{"formula": "Pd13As2", "sg": "P-1", "xc": "r2SCAN", "average Bader volume of Pd [Å³]": 15.4, "average Bader volume of As [Å³]": 13.4}
{"formula": "YOsPO", "sg": "P4/nmm", "xc": "r2SCAN", "average interband ε₂ between 800 and 2500 nm": 3.5}